PBEsol on r2SCAN geometries run on GaAs [F-43m, no. 216], arsenic recoil atom, bonded to 4 Ga, 144-atom cell at 0 K, kicked along [-0.08 -1 -0.75], 33° from pointing at a bonded neighbour, on a line that passes 0.6 Å from the As atom 4.0 Å ahead, one trajectory after a recoil of 24.8 eV (remark: not checked against measurements) finished: stored defect energy after relaxation = 6.86 eV
RPBE on r2SCAN geometries run on C [Fd-3m, no. 227], carbon recoil atom, bonded to 4 C, 184-atom cell at 0 K, kicked along [-1 -0.48 0.9], 16° from pointing at a bonded neighbour, on a line that passes 0.4 Å from the C atom 1.5 Å ahead, one trajectory after a recoil of 56.3 eV (remark: not checked against measurements; run without spin, though a magnetic state lies lower) finished: stored defect energy after relaxation = 16.12 eV
HSE06 on r2SCAN geometries run on SiGe [F-43m], recoiling Ge atom, bonded to 4 Si, 144-atom cell at 0 K, kicked along [-0.08 -1 -0.75], 33° from pointing at a bonded neighbour, on a line that passes 0.6 Å from the Ge atom 3.9 Å ahead, one trajectory after a recoil of 17.2 eV (remark: not checked against measurements) finished: stored defect energy after relaxation = 3.02 eV
DFT (r2SCAN) run on AlN [P63mc, no. 186], nitrogen recoil atom, wurtzite structure, bonded to 4 Al, 192-atom cell at 0 K, kicked along [-0.79 -0.21 1 -0.34], 40° from pointing at a bonded neighbour, on a line that passes 1.2 Å from the Al atom 1.5 Å ahead, one trajectory after a recoil of 29.7 eV (remark: not checked against measurements) finished: stored defect energy after relaxation = 9.41 eV